With PBE, we obtain for B6N3AsP2 (space group P31m) a bulk elastic modulus of 203 GPa.
Calculations on PbSn3O8 (space group Cmmm) with SevenNet-0 (machine-learned potential) yield a bulk elastic modulus of 151 GPa.
Calculations on AlIn3Sb4 (space group P-43m) with PET-OMAD-S+D3(BJ) (machine-learned potential) yield a bulk elastic modulus of 50 GPa.
Calculations on CoCu₂ (space group I4/mmm, no. 139) with MEAM (force field) yield a bulk elastic modulus of 159 GPa.
With GFN1-xTB (tight binding), we obtain for C₄GeSi₃ (space group Pm-3m, no. 221) a bulk elastic modulus of 215 GPa.
With PET-OMAD-S (machine-learned potential), we obtain for MgCu3 (space group R-3m) a bulk elastic modulus of 101 GPa.
Calculations on MgPb3I8 (space group P2/m) with PET-OMat-S+D3(BJ) (machine-learned potential) yield a bulk elastic modulus of 14 GPa.
Calculations on LaNbO₈Si₂ (space group I-4m2, no. 119) with MACE-MPA-0 (machine-learned potential) yield a bulk elastic modulus of 163 GPa.